DFT results

reactant complex of the gas-phase protolysis Ti(N(CH3)2)2Cl2 + HCOOH → Ti(N(CH3)2)2(HCOO)Cl + HCl, 2S+1 = 1 by ωB97X-D3(BJ) → Ti-Cl distance (bond that the reaction breaks) 2.33 Å, Ti-Cl Mayer bond order (bond that the reaction breaks) 0.81, H-O distance (bond that the reaction breaks) 0.99 Å, H-O Mayer bond order (bond that the reaction breaks) 0.88, Ti-O distance (bond that the reaction forms) 2.41 Å, Ti-O Mayer bond order (bond that the reaction forms) 0.22